Computed values

Mn2Fe2Co (space group R-3m), (20-25) surface by r²SCAN -> surface formation energy 1.88 J m-2
Cs₄SnTe₄ (space group P4̄3m, cubic), (210)-oriented surface by r²SCAN+rVV10 -> surface formation energy 0.15 J m-2
Rb₃LaF₆ (space group P2₁/c, monoclinic), (010)-oriented surface by r²SCAN -> surface formation energy 0.28 J m-2
MgCN₂ (magnesium carbodiimide) (space group R3̄m, rhombohedral), (011̄2)-oriented surface by r²SCAN -> surface formation energy 0.55 J m-2
MnO (space group I-4m2), (301) surface by r²SCAN+U (remark: may be polar) -> surface formation energy 1.32 J m-2
Cr₃GaC (space group Pm3̄m, cubic), (310)-oriented surface by r²SCAN -> surface formation energy 1.95 J m-2
HfTaOs₄Al₂ (space group P4/mmm, tetragonal), (102)-oriented surface by r²SCAN -> surface formation energy 3.16 J m-2
Co₅Ga₆ (space group Immm, orthorhombic), (011)-oriented surface by r²SCAN -> surface formation energy 1.69 J m-2
Cr₂Se₂S (space group Pbcn, orthorhombic), (011)-oriented surface by r²SCAN+rVV10 -> surface formation energy 1.05 J m-2
TaNiAs (space group Pnma, orthorhombic), (100)-oriented surface, spin polarisation off by r²SCAN -> surface formation energy 1.58 J m-2
Ba₂Cu₅O₁₀ (space group P2/m, monoclinic), (112̄)-oriented surface by r²SCAN -> surface formation energy 0.29 J m-2
FrK₂As (space group Fm3̄m, cubic), (100)-oriented surface by r²SCAN (remark: perhaps lowered by a distortion) -> surface formation energy 0.19 J m-2
YZn₂ (space group Imma, orthorhombic), (010)-oriented surface by r²SCAN -> surface formation energy 1.35 J m-2
VMn2C (space group Pnma), (001) surface by r²SCAN -> surface formation energy 2.47 J m-2
CrRu₃ (space group P6₃/mmc, hexagonal), (101̄0)-oriented surface by r²SCAN -> surface formation energy 2.69 J m-2
B2AsP (space group I-42d), (101) surface by r²SCAN (remark: may be polar) -> surface formation energy 1.99 J m-2